First-principles data

[PBEsol] TiCuZnIn [#216]: electrical resistivity at 300 K = 27 uOhm cm